Calculated properties

Ba₄CaF₁₀ in No. 87, CB electrons; HSE06 + spin-orbit coupling; Seebeck coefficient S at T = 900 K and doping concentration 1e+18 cm⁻³: -570 μV K⁻¹; Seebeck coefficient S at T = 900 K and doping concentration 1e+19 cm⁻³: -373 μV K⁻¹; Seebeck coefficient S at T = 900 K and doping concentration 1e+20 cm⁻³: -192 μV K⁻¹; Seebeck coefficient S at T = 900 K and doping concentration 1e+21 cm⁻³: -78 μV K⁻¹
Ag2MgSnTe4 in I-4, holes; HSE06 + spin-orbit coupling; Seebeck coefficient S at T = 900 K and doping concentration 1e+18 cm⁻³: 564 μV K⁻¹; Seebeck coefficient S at T = 900 K and doping concentration 1e+19 cm⁻³: 428 μV K⁻¹; Seebeck coefficient S at T = 900 K and doping concentration 1e+20 cm⁻³: 240 μV K⁻¹; Seebeck coefficient S at T = 900 K and doping concentration 1e+21 cm⁻³: 96 μV K⁻¹
hexagonal CaH₂, holes; HSE06 + spin-orbit coupling; Seebeck coefficient S at T = 900 K and doping concentration 1e+18 cm⁻³: 524 μV K⁻¹; Seebeck coefficient S at T = 900 K and doping concentration 1e+19 cm⁻³: 328 μV K⁻¹; Seebeck coefficient S at T = 900 K and doping concentration 1e+20 cm⁻³: 144 μV K⁻¹
Ba₂Te₃ in No. 2, holes; HSE06 + spin-orbit coupling; Seebeck coefficient S at T = 900 K and doping concentration 1e+18 cm⁻³: 738 μV K⁻¹; Seebeck coefficient S at T = 900 K and doping concentration 1e+19 cm⁻³: 546 μV K⁻¹; Seebeck coefficient S at T = 900 K and doping concentration 1e+20 cm⁻³: 350 μV K⁻¹; Seebeck coefficient S at T = 900 K and doping concentration 1e+21 cm⁻³: 167 μV K⁻¹
B₂Ba₃O₆ in No. 167, holes; HSE06 + spin-orbit coupling (remark: The holes are so heavy that they may hop rather than move in bands, which the calculation assumes); Seebeck coefficient S at T = 900 K and doping concentration 1e+18 cm⁻³: 922 μV K⁻¹; Seebeck coefficient S at T = 900 K and doping concentration 1e+19 cm⁻³: 723 μV K⁻¹; Seebeck coefficient S at T = 900 K and doping concentration 1e+20 cm⁻³: 525 μV K⁻¹; Seebeck coefficient S at T = 900 K and doping concentration 1e+21 cm⁻³: 324 μV K⁻¹
vacancy-ordered double perovskite Rb2SnBr6 in Fm-3m, holes; r2SCAN + spin-orbit coupling; Seebeck coefficient S at T = 900 K and doping concentration 1e+18 cm⁻³: 769 μV K⁻¹; Seebeck coefficient S at T = 900 K and doping concentration 1e+19 cm⁻³: 572 μV K⁻¹; Seebeck coefficient S at T = 900 K and doping concentration 1e+20 cm⁻³: 374 μV K⁻¹; Seebeck coefficient S at T = 900 K and doping concentration 1e+21 cm⁻³: 182 μV K⁻¹
SnV4O12 in C2, electrons; r2SCAN + spin-orbit coupling (remark: The electrons are so heavy that they may hop rather than move in bands, which the calculation assumes); Seebeck coefficient S at T = 900 K and doping concentration 1e+18 cm⁻³: -824 μV K⁻¹; Seebeck coefficient S at T = 900 K and doping concentration 1e+19 cm⁻³: -626 μV K⁻¹; Seebeck coefficient S at T = 900 K and doping concentration 1e+20 cm⁻³: -427 μV K⁻¹; Seebeck coefficient S at T = 900 K and doping concentration 1e+21 cm⁻³: -229 μV K⁻¹
InMg₂N₄V in No. 31, holes; HSE06 + spin-orbit coupling; Seebeck coefficient S at T = 900 K and doping concentration 1e+18 cm⁻³: 802 μV K⁻¹; Seebeck coefficient S at T = 900 K and doping concentration 1e+19 cm⁻³: 603 μV K⁻¹; Seebeck coefficient S at T = 900 K and doping concentration 1e+20 cm⁻³: 406 μV K⁻¹; Seebeck coefficient S at T = 900 K and doping concentration 1e+21 cm⁻³: 216 μV K⁻¹
N₂O₃Zr₃ in No. 8, CB electrons; HSE06 + spin-orbit coupling; Seebeck coefficient S at T = 900 K and doping concentration 1e+18 cm⁻³: -686 μV K⁻¹; Seebeck coefficient S at T = 900 K and doping concentration 1e+19 cm⁻³: -488 μV K⁻¹; Seebeck coefficient S at T = 900 K and doping concentration 1e+20 cm⁻³: -291 μV K⁻¹; Seebeck coefficient S at T = 900 K and doping concentration 1e+21 cm⁻³: -102 μV K⁻¹
CuSSe₂SrY in No. 63, holes; r2SCAN + spin-orbit coupling; Seebeck coefficient S at T = 900 K and doping concentration 1e+18 cm⁻³: 706 μV K⁻¹; Seebeck coefficient S at T = 900 K and doping concentration 1e+19 cm⁻³: 511 μV K⁻¹; Seebeck coefficient S at T = 900 K and doping concentration 1e+20 cm⁻³: 318 μV K⁻¹; Seebeck coefficient S at T = 900 K and doping concentration 1e+21 cm⁻³: 151 μV K⁻¹
Cl₃Y₂ in No. 12, holes; HSE06 + spin-orbit coupling (remark: The holes are so heavy that they may hop rather than move in bands, which the calculation assumes); Seebeck coefficient S at T = 900 K and doping concentration 1e+18 cm⁻³: 102 μV K⁻¹; Seebeck coefficient S at T = 900 K and doping concentration 1e+19 cm⁻³: 579 μV K⁻¹; Seebeck coefficient S at T = 900 K and doping concentration 1e+20 cm⁻³: 398 μV K⁻¹; Seebeck coefficient S at T = 900 K and doping concentration 1e+21 cm⁻³: 194 μV K⁻¹
FNbO₂ in No. 46, holes; r2SCAN + spin-orbit coupling; Seebeck coefficient S at T = 900 K and doping concentration 1e+18 cm⁻³: 843 μV K⁻¹; Seebeck coefficient S at T = 900 K and doping concentration 1e+19 cm⁻³: 644 μV K⁻¹; Seebeck coefficient S at T = 900 K and doping concentration 1e+20 cm⁻³: 446 μV K⁻¹; Seebeck coefficient S at T = 900 K and doping concentration 1e+21 cm⁻³: 249 μV K⁻¹